Compound, Space group, Theory, Calculated band gap [eV], expt.
YMoB4 (yttrium molybdenum boride), Pbam, HSE06 hybrid DFT, 0.52, band gap = 0.28 eV (resistivity vs temperature)
Be3WN4 (beryllium tungsten nitride), Pmc2_1, HSE06 hybrid DFT, 1.20, -
NiTi2Te5 (nickel titanium telluride), R-3m, r2SCAN+rVV10, 0.00, -
Cu3SF, P31c, HSE06+D3, 1.57, -
Cu4MgO5, C2/c, r2SCANh, 2.47, -
SiO2, R-3, HSE06 hybrid DFT, 7.58, "SiO2 (quartz, P3121): band gap = 9.0 eV (approximate)"
BeMg4Si5F30, P1, r2SCAN meta-GGA, 8.56, -
BN, P63mc, GW (G0W0 from r2SCAN), 7.91, "BN (hexagonal, P63/mmc): band gap = 6.0 eV (direct)"
AuSnF3, P21/m, r2SCAN+rVV10, 0.86, -
Cs2MnS2 (cesium manganese sulfide), Ibam, HSE06 hybrid DFT, 3.41, -
Ga4O5, Pnma, r2SCAN meta-GGA, 3.02, -
MgNiZrO4 (magnesium nickel zirconium oxide), Pnma, r2SCAN+U, 2.59, -
Cu2MoO4 (copper molybdenum oxide), R-3, r2SCAN+U+rVV10, 1.70, -
CaSnO3, Pnma, HSE06 hybrid DFT, 4.19, band gap = 4.4 eV (orthorhombic perovskite)
LiMn6O12 (lithium manganese oxide), P2/m, HSE06 hybrid DFT, 0.70, -
AcInSe2 (actinium indium selenide), I4_1/amd, G0W0 with spin-orbit coupling, 1.14, -
NiInGe (nickel indium germanide), R3m, r2SCAN meta-GGA, 0.00, -
KCr3O8 (potassium chromium oxide), P2_1/c, r2SCAN+U, 1.99, -
Bi4B18SeS17, P-3m1, r2SCAN+rVV10, 0.30, -
YSiF7, Pmmn, HSE06 hybrid DFT, 9.07, -
Sb2Si3S6, P-1, r2SCAN meta-GGA, 1.54, -
NbTa2Zr6C2N7, R3m, r2SCAN meta-GGA, 0.00, -
ZnInGeN3, Pna21, r2SCAN meta-GGA, 1.23, -
FeGa2Ru3O12 (iron gallium ruthenium oxide), Cmm2, HSE06 hybrid DFT, 0.50, -